We ran r2SCAN+U on Zn5Be4Fe3Si6O24 (P1) and found that its volume is 10.2 Å³ per atom.
We ran r2SCAN+U on V2SiO4 (Fd-3m) and found that its bulk modulus is 204 GPa.
We ran r2SCAN on a MAX-phase V2GaC(10-11) slab and found that its surface energy is 2.34 J/m².
When Tl2In2(PO4)2(SO4) (P2_12_12_1) is calculated with HSE06, the volume is 14.3 Å³ per atom.